Calculated properties

Formula & System & Theory & Remark & C_Q(¹⁷O) [MHz] & Electric-field-gradient (EFG) asymmetry η \\
\hline
amorphous InGaZnO4 of low density (5.53 g/cm³) & O atom (bonded to 1 Ga and 3 Zn; 3.05 Å from the defect) at an O vacancy holding two H (charge +2; as one H on metal and a hydroxyl; the missing O was bonded to 1 In, 1 Ga and 1 Zn; nearest metals Zn at 1.9 Å, In at 2.1 Å, Ga at 2.7 Å, Zn at 3.4 Å and Zn at 3.4 Å) & DFT-r2SCAN & such values missed their lab check; a learned potential made the glass & -2.58 & 0.43 \\